Q: What does r²SCAN give for CsTa6Si6N15F [P-6]?
A: The max. atomic moment is 0.10 μ_B, the saturation magnetization is 0.06 T and the absolute value of the spin polarization at EF is 68 %.

Task: estimate the HSE result for Sr2ZrSnSi2O10 [P-1].
Answer: average volume per atom 13.2 Å^3/atom

Q: What does r²SCAN give for In3GaO6 [Ia-3]?
A: The average volume per atom is 12.3 Å^3/atom.

Q: What does r²SCANh give for NaBi3Ge5O14(SO4) [P1]?
A: The theoretical energy gap is 4.47 eV.

Task: estimate the r²SCAN result for NiTi7O16 [P-1].
Answer: ΔHf -2.98 eV atom⁻¹

Task: estimate the r²SCAN+rVV10 result for the GaAl3O6(0001) surface [R3].
Answer: E_surf 1.81 J m⁻²

Q: What does r²SCAN give for Zr6Ni7Sn6 [C222] (remark: the magnetic order is undecided)?
A: The net magnetization is 0.01 μB/atom.

Q: What does r²SCAN give for Na2BaTe2 [P-3m1]?
A: The average volume per atom is 36.8 Å^3/atom.

Q: What does GGA-PBEsol give for Hf5Si3N [P63/mcm]?
A: The elastic shear modulus is 121 GPa and the elastic modulus is 295 GPa.

Q: What does r²SCAN give for half-Heusler LiZnAs [F-43m]?
A: The ΔHf is -0.63 eV atom⁻¹.

Q: What does r²SCAN+rVV10 give for half-Heusler TiIrSb [F-43m]?
A: The average volume per atom is 19.1 Å^3/atom.

Task: estimate the r²SCAN+D4 result for FrSiON [Cmce].
Answer: net magnetization 0.00 μB/atom

Task: estimate the r²SCAN+rVV10 result for K5GdO4 [Pmmn] (remark: the magnetic order is undecided).
Answer: max. atomic moment 6.80 μ_B, saturation magnetization 0.37 T and energy of the lowest non-ferromagnetic order relative to the ferromagnetic state 0.0 meV per magnetic atom

Q: What does r²SCAN give for Cu7S4 [Pnma]?
A: The bulk modulus B0 is 90 GPa.

Q: What does r²SCAN give for La2RuAl3 [P63/mmc]?
A: The average volume per atom is 21.2 Å^3/atom.

Q: What does r²SCAN give for Ca2Zr5N8 [C2/m]?
A: The net magnetization is 0.00 μB/atom.

Task: estimate the r²SCAN result for ZnTi2O4 [P41212].
Answer: theoretical minimum direct band gap 0.32 eV

Task: estimate the HSE result for RuIr8(NH3)2(AsS)8(S2) [P21/c].
Answer: theoretical energy gap 1.35 eV

Task: estimate the r²SCAN result for FeNiP6 [Pn-3].
Answer: bulk modulus B0 151 GPa

Task: estimate the r²SCAN+rVV10 result for a neutral Cu-site vacancy (V_Cu) in Cs5Cu2In2ReSe10 [C2/c] (μ_Cu at the Cu-rich limit).
Answer: energy of formation 1.19 eV

Q: What does HSE give for CaBi2O4 [I4/mmm]?
A: The theoretical minimum direct band gap is 1.89 eV.

Q: What does r²SCAN+U give for IrVO4 [Cmcm]?
A: The net magnetization is 0.00 μB/atom.

Q: What does r²SCAN give for Fe3GaSe2 [P63/mmc]?
A: The bulk modulus B0 is 42 GPa.

Q: What does r²SCAN+rVV10 give for Ta10Te5Se13 [Cm]?
A: The elastic shear modulus is 47 GPa and the elastic modulus is 115 GPa.